r2SCAN predicts that C40 Si$_{2}$W (+2% equibiaxial strain in (11$\bar{2}$0), other strain components zero) has a lowest zone-center optical phonon frequency (negative if imaginary) of 146.4 cm-1.

RPBE gives monoclinic Co$_{3}$NiSi$_{8}$ (C2/m) (+1.5% equibiaxial strain in (100)) a D(E) averaged from about 0.4 eV below to about 0.4 eV above E$_{F}$ of 0.275 states/eV per atom.